1. ZrAs2O7 [C2/c, #15]: r2SCAN As NQCC (absolute value) 76.0 MHz, highest zero-field quadrupole resonance frequency of the As nuclei 38.1 MHz
2. CoNi2Sn4 [C2/m, #12]: r2SCAN Ni NQCC (absolute value) 11.0 MHz, highest zero-field quadrupole resonance frequency of the Ni nuclei 5.50 MHz
3. La3CoAl3Sn2 [P-62m, #189]: r2SCAN Co NQCC (absolute value) 41.7 MHz, highest zero-field quadrupole resonance frequency of the Co nuclei 8.94 MHz, principal component of the electric field gradient at the aluminum site -2.13 ×10²¹ V/m², ηQ(Al) 0.32, Al NQCC (absolute value) 7.54 MHz, highest zero-field quadrupole resonance frequency of the Al nuclei 2.22 MHz
4. SrZn2GeSi [I4mm, #107]: r2SCAN Zn NQCC (absolute value) 7.13 MHz, highest zero-field quadrupole resonance frequency of the Zn nuclei 1.97 MHz, principal component of the electric field gradient at the germanium site 6.30 ×10²¹ V/m², ηQ(Ge) 0.00, Ge NQCC (absolute value) 29.9 MHz, highest zero-field quadrupole resonance frequency of the Ge nuclei 4.98 MHz
5. Sc2PtAlS [P4/nmm, #129]: r2SCAN S NQCC (absolute value) 3.78 MHz, highest zero-field quadrupole resonance frequency of the S nuclei 1.89 MHz
6. Ti2VCo3 [P4/mmm, #123]: r2SCAN V NQCC (absolute value) 0.181 MHz, highest zero-field quadrupole resonance frequency of the V nuclei 0.039 MHz
7. K2MgPd2O6 [C2/m]: r2SCAN Mg NQCC (absolute value) 6.05 MHz, highest zero-field quadrupole resonance frequency of the Mg nuclei 1.81 MHz
8. MgSc2F8 [C2/m]: r2SCAN Sc NQCC (absolute value) 24.8 MHz, highest zero-field quadrupole resonance frequency of the Sc nuclei 5.20 MHz
9. Cs2RbGaSb2 [Ibam, #72]: r²SCAN+rVV10 Rb NQCC (absolute value) 23.5 MHz, highest zero-field quadrupole resonance frequency of the Rb nuclei 12.2 MHz, principal component of the electric field gradient at the gallium site -0.76 ×10²¹ V/m², ηQ(Ga) 0.59, Ga NQCC (absolute value) 3.16 MHz, highest zero-field quadrupole resonance frequency of the Ga nuclei 1.67 MHz
10. Tl2PbZrS4 [C2/c]: r²SCAN+rVV10 Zr NQCC (absolute value) 2.76 MHz, highest zero-field quadrupole resonance frequency of the Zr nuclei 0.828 MHz
11. NaGaCl2F2 [Cmcm, #63]: r2SCAN Ga NQCC (absolute value) 11.6 MHz, highest zero-field quadrupole resonance frequency of the Ga nuclei 6.39 MHz, principal component of the electric field gradient at the chlorine site 18.2 ×10²¹ V/m², ηQ(Cl) 0.20, Cl NQCC (absolute value) 35.9 MHz, highest zero-field quadrupole resonance frequency of the Cl nuclei 18.1 MHz
12. CrMn2Rh9 [P4/mmm, #123]: r2SCAN Mn NQCC (absolute value) 5.86 MHz, highest zero-field quadrupole resonance frequency of the Mn nuclei 1.76 MHz
13. AlTiV2O6 [R3, #146]: r²SCAN+U Ti NQCC (absolute value) 1.24 MHz, highest zero-field quadrupole resonance frequency of the Ti nuclei 0.266 MHz
14. Rb2HgHfI6 [R-3, #148]: r²SCAN+rVV10 Hf NQCC (absolute value) 156 MHz, highest zero-field quadrupole resonance frequency of the Hf nuclei 33.3 MHz, principal component of the electric field gradient at the iodine site 23.3 ×10²¹ V/m², ηQ(I) 0.21, I NQCC (absolute value) 388 MHz, highest zero-field quadrupole resonance frequency of the I nuclei 115 MHz
15. LaIrAl2 [Cmcm, #63]: r2SCAN Al NQCC (absolute value) 9.85 MHz, highest zero-field quadrupole resonance frequency of the Al nuclei 2.95 MHz
16. Mn2NiZn9 [P-1, #2]: r2SCAN Ni NQCC (absolute value) 5.80 MHz, highest zero-field quadrupole resonance frequency of the Ni nuclei 3.00 MHz
17. RbBa2PaS5 [Immm, #71]: r²SCAN+rVV10 Ba NQCC (absolute value) 38.2 MHz, highest zero-field quadrupole resonance frequency of the Ba nuclei 19.9 MHz, principal component of the electric field gradient at the protactinium site -15.2 ×10²¹ V/m², ηQ(Pa) 0.36
18. KBaYBr6 [P-31c]: r²SCAN+rVV10 Ba NQCC (absolute value) 30.6 MHz, highest zero-field quadrupole resonance frequency of the Ba nuclei 15.3 MHz, principal component of the electric field gradient at the yttrium site 0.38 ×10²¹ V/m², ηQ(Y) 0.00, principal component of the electric field gradient at the bromine site 8.00 ×10²¹ V/m², ηQ(Br) 0.96
19. Ag3NbI2F6 [C2/m, #12]: r2SCAN I NQCC (absolute value) 347 MHz, highest zero-field quadrupole resonance frequency of the I nuclei 96.4 MHz
20. La2Pt2In [P4/mbm]: r2SCAN In NQCC (absolute value) 82.0 MHz, highest zero-field quadrupole resonance frequency of the In nuclei 13.7 MHz
21. V3GaN [Cmcm, #63]: r2SCAN N NQCC (absolute value) 0.426 MHz, highest zero-field quadrupole resonance frequency of the N nuclei 0.383 MHz
22. CsSrGaSe3 [Cmcm, #63]: r²SCAN+rVV10 Sr NQCC (absolute value) 23.3 MHz, highest zero-field quadrupole resonance frequency of the Sr nuclei 3.68 MHz, principal component of the electric field gradient at the gallium site -9.44 ×10²¹ V/m², ηQ(Ga) 0.31, Ga NQCC (absolute value) 39.0 MHz, highest zero-field quadrupole resonance frequency of the Ga nuclei 19.8 MHz
23. Sr3SbN [P6_3/mmc, #194]: r²SCAN+rVV10 Sb NQCC (absolute value) 94.2 MHz, highest zero-field quadrupole resonance frequency of the Sb nuclei 28.3 MHz, principal component of the electric field gradient at the nitrogen site -1.95 ×10²¹ V/m², ηQ(N) 0.00, N NQCC (absolute value) 0.964 MHz, highest zero-field quadrupole resonance frequency of the N nuclei 0.723 MHz
24. CaAcInBr6 [P-31c, #163]: r²SCAN+rVV10 Br NQCC (absolute value) 57.8 MHz, highest zero-field quadrupole resonance frequency of the Br nuclei 29.9 MHz
25. CrIr4CuGa2 [P4/mmm]: r2SCAN Cu NQCC (absolute value) 3.69 MHz, highest zero-field quadrupole resonance frequency of the Cu nuclei 1.85 MHz
26. K2NaRhCl6 [P-3m1]: r²SCAN+rVV10 Na NQCC (absolute value) 1.30 MHz, highest zero-field quadrupole resonance frequency of the Na nuclei 0.648 MHz, principal component of the electric field gradient at the rhodium site 0.81 ×10²¹ V/m², ηQ(Rh) 0.00, principal component of the electric field gradient at the chlorine site 17.8 ×10²¹ V/m², ηQ(Cl) 0.04
27. MgZnNi4O8 [C2/m]: r²SCAN+U Zn NQCC (absolute value) 9.15 MHz, highest zero-field quadrupole resonance frequency of the Zn nuclei 2.51 MHz
28. LiEuBr4 [I41/a]: r²SCAN+rVV10 Br NQCC (absolute value) 72.8 MHz, highest zero-field quadrupole resonance frequency of the Br nuclei 38.7 MHz
29. BaBiMgF7 [P2_1/c, #14]: r2SCAN Bi NQCC (absolute value) 110 MHz, highest zero-field quadrupole resonance frequency of the Bi nuclei 17.9 MHz, principal component of the electric field gradient at the magnesium site -1.41 ×10²¹ V/m², ηQ(Mg) 0.68, Mg NQCC (absolute value) 6.76 MHz, highest zero-field quadrupole resonance frequency of the Mg nuclei 1.89 MHz
30. BaGeB2Se6 [P1, #1]: r2SCAN Ge NQCC (absolute value) 10.2 MHz, highest zero-field quadrupole resonance frequency of the Ge nuclei 1.67 MHz
31. KDP-type NH6AsO4: r2SCAN As NQCC (absolute value) 7.46 MHz, highest zero-field quadrupole resonance frequency of the As nuclei 3.73 MHz, principal component of the electric field gradient at the oxygen site 12.7 ×10²¹ V/m², ηQ(O) 0.47, O NQCC (absolute value) 7.87 MHz, highest zero-field quadrupole resonance frequency of the O nuclei 2.27 MHz
32. Rb2Ti2Se5 [C2/c]: r²SCAN+rVV10 Ti NQCC (absolute value) 13.4 MHz, highest zero-field quadrupole resonance frequency of the Ti nuclei 2.81 MHz